Computed values

When Al2Si2O7 in C2/c is calculated with G₀W₀@r²SCAN, the calculated lowest direct energy gap at the G0W0 level including spin–orbit interaction is 8.85 eV and the calculated minimum direct gap minus fundamental gap from G0W0 with spin-orbit coupling is 0.00 eV.
When double perovskite Cs2AgAsCl6 in Fm-3m is calculated with r²SCAN+rVV10, averaged at 300 K, the average hole effective mass is 0.42 m_e.